Calculated properties

r²SCAN gives LiSiB [F-43m] an anisotropy factor κ<sub>lat</sub>(max)/κ<sub>lat</sub>(min) at T = 300 K from the BTE with the r2SCAN meta-GGA of 1.00, a smallest eigenvalue of the κ<sub>L</sub> tensor at 300 K (r2SCAN-BTE) of 44.47 W/mK, an average frequency-normalised phonon linewidth at 300 K (Boltzmann transport, r2SCAN) of 0.9 %, a lattice thermal conductivity along the most conductive direction at 300 K (BTE, r2SCAN) of 44.47 W/mK, a κ-weighted median phonon MFP (r2SCAN, BTE, 300 K) of 82.0 nm and a mean κ<sub>lat</sub> at 300 K with no phonon–isotope scattering (r2SCAN phonon BTE) of 47.79 W/mK.